First-principles data

With LAK on r2SCAN geometries, we obtain for Zn$_2$SnO$_4$ (P$_{4122}$) with Ta replacing 12.5% of the Sn atoms, i.e. 1.5×10²¹ Ta atoms per cm³ (neutral dopants in a periodic supercell, undoped r2SCAN lattice parameters, without SOC) (remark: not checked against measurements) a band velocity renormalization v/v$_{undoped}$ at the Fermi surface (corrected for Brillouin-zone folding) of 0.91, a band-unfolding weight on the Fermi surface of 89 %, a Ta character of the band at the Fermi surface of 4.9 % and a projection of the pristine host band onto the atom the dopant replaces, at the Fermi surface of 2.8 %.

Calculations on InAlP2 (P-4m2) with Mg on 12.5% of the Al sites (1.4×10²¹ cm⁻³) (ordered alloy, periodic array of neutral dopants, at the undoped r2SCAN lattice, no spin-orbit coupling) with r²SCAN (remark: not checked against measurements) yield a band velocity renormalization v/v$_{undoped}$ at the Fermi surface (corrected for Brillouin-zone folding) of 0.95, a band-unfolding weight on the Fermi surface of 81 %, a Mg character of the band at the Fermi surface of 0.9 % and a projection of the pristine host band onto the atom the dopant replaces, at the Fermi surface of 0.7 %.

With r²SCAN, we obtain for the P-4m2 phase of GaAlAs$_2$ with cadmium substituted for 6.25% of its gallium atoms (6.8×10²⁰ dopants per cm³) (ordered alloy, periodic dopants in charge state q = 0, undoped lattice parameters from r2SCAN, w/o SOC) (remark: not checked against measurements) a band velocity renormalization v/v$_{undoped}$ at the Fermi surface (corrected for Brillouin-zone folding) of 0.94, a band-unfolding weight on the Fermi surface of 86 %, a Cd character of the band at the Fermi surface of 4.1 % and a projection of the pristine host band onto the atom the dopant replaces, at the Fermi surface of 0.9 %.

Calculations on BP (F-43m) with C on 3.12% of the B sites (1.3×10²¹ cm⁻³) (periodic array of neutral dopants, at the undoped r2SCAN lattice, no spin-orbit coupling) with r²SCAN (remark: not checked against measurements; the mass is rough, as the band is strongly mixed) yield a band velocity renormalization v/v$_{undoped}$ at the Fermi surface (corrected for Brillouin-zone folding) of 0.96.

With LAK on r2SCAN geometries, we obtain for the P-4m2 phase of InAlP$_2$ with cadmium substituted for 6.25% of its indium atoms (6.8×10²⁰ dopants per cm³) (ordered alloy, periodic dopants in charge state q = 0, undoped lattice parameters from r2SCAN, w/o SOC) (remark: not checked against measurements) a band velocity renormalization v/v$_{undoped}$ at the Fermi surface (corrected for Brillouin-zone folding) of 0.96, a band-unfolding weight on the Fermi surface of 83 %, a Cd character of the band at the Fermi surface of 5.0 % and a projection of the pristine host band onto the atom the dopant replaces, at the Fermi surface of 1.1 %.

Calculations on Ge-substituted BP (F-43m, P-site dopant fraction 6.25%, dopant concentration 2.7×10²¹ cm⁻³) (neutral dopants in a periodic supercell, undoped r2SCAN lattice parameters, without SOC) with HSE06 on r2SCAN geometries (remark: not checked against measurements) yield a band velocity renormalization v/v$_{undoped}$ at the Fermi surface (corrected for Brillouin-zone folding) of 1, a band-unfolding weight on the Fermi surface of 75 %, a Ge character of the band at the Fermi surface of 11 % and a projection of the pristine host band onto the atom the dopant replaces, at the Fermi surface of 3.6 %.

With HSE06 on r2SCAN geometries, we obtain for S-substituted AlP (F-43m, P-site dopant fraction 6.25%, dopant concentration 1.5×10²¹ cm⁻³) (neutral dopants in a periodic supercell, undoped r2SCAN lattice parameters, without SOC) (remark: not checked against measurements) a band velocity renormalization v/v$_{undoped}$ at the Fermi surface (corrected for Brillouin-zone folding) of 1.03, a band-unfolding weight on the Fermi surface of 95 %, a S character of the band at the Fermi surface of 4.2 % and a projection of the pristine host band onto the atom the dopant replaces, at the Fermi surface of 2.6 %.

Calculations on Si-substituted BP (F-43m, P-site dopant fraction 3.12%, dopant concentration 1.3×10²¹ cm⁻³) (neutral dopants in a periodic supercell, undoped r2SCAN lattice parameters, without SOC) with LAK on r2SCAN geometries (remark: not checked against measurements) yield a band velocity renormalization v/v$_{undoped}$ at the Fermi surface (corrected for Brillouin-zone folding) of 0.96, a band-unfolding weight on the Fermi surface of 89 %, a Si character of the band at the Fermi surface of 4.8 % and a projection of the pristine host band onto the atom the dopant replaces, at the Fermi surface of 1.8 %.

Calculations on Ge-substituted GaSb (F-43m, Sb-site dopant fraction 6.25%, dopant concentration 1.1×10²¹ cm⁻³) (neutral dopant repeated periodically, cell clamped at the dopant-free r2SCAN+rVV10 lattice, SO coupling ignored) with r²SCAN (remark: not checked against measurements) yield a band velocity renormalization v/v$_{undoped}$ at the Fermi surface (corrected for Brillouin-zone folding) of 1, a band-unfolding weight on the Fermi surface of 97 %, a Ge character of the band at the Fermi surface of 4.7 % and a projection of the pristine host band onto the atom the dopant replaces, at the Fermi surface of 4.7 %.

Calculations on Zn-site-doped ZnTe (F-43m) with 5.6×10²⁰ Cu atoms per cm³ (3.12% of that sublattice) (neutral dopant repeated periodically, cell clamped at the dopant-free r2SCAN+rVV10 lattice, SO coupling ignored) with LAK on r2SCAN geometries (remark: not checked against measurements) yield a band velocity renormalization v/v$_{undoped}$ at the Fermi surface (corrected for Brillouin-zone folding) of 0.91, a band-unfolding weight on the Fermi surface of 73 %, a Cu character of the band at the Fermi surface of 17 % and a projection of the pristine host band onto the atom the dopant replaces, at the Fermi surface of 0.6 %.

Calculations on the P-4m2 phase of GaAlAs$_2$ with zinc substituted for 3.12% of its gallium atoms (3.4×10²⁰ dopants per cm³) (ordered alloy, periodic dopants in charge state q = 0, undoped lattice parameters from r2SCAN, w/o SOC) with r²SCAN (remark: not checked against measurements) yield a band velocity renormalization v/v$_{undoped}$ at the Fermi surface (corrected for Brillouin-zone folding) of 0.97, a band-unfolding weight on the Fermi surface of 93 %, a Zn character of the band at the Fermi surface of 2.0 % and a projection of the pristine host band onto the atom the dopant replaces, at the Fermi surface of 0.4 %.

With TASK on r2SCAN geometries, we obtain for V-substituted InGaZnO$_4$ (R3m, 11.1% of the In sublattice, 1.4×10²¹ cm⁻³) (crystal with separate Ga and Zn layers, neutral dopants in a periodic supercell, undoped r2SCAN lattice parameters, C$_s$ site symmetry, without SOC) (remark: not checked against measurements; another form is close in energy, and other methods may prefer it; the relaxation didn't fully converge) a conduction band velocity normalized to the undoped band's at the level one electron per dopant would reach (corrected for the dopant array's band folding) of 0.94, an unfolded conduction-band spectral weight at the Fermi level expected for one electron per dopant of 92 %, a fraction of conduction-band weight on vanadium at the level one electron per dopant would fill to of 4.1 % and a fraction of the conduction band on the replaced host atom prior to doping, at the filling level for one electron per dopant of 2.8 %.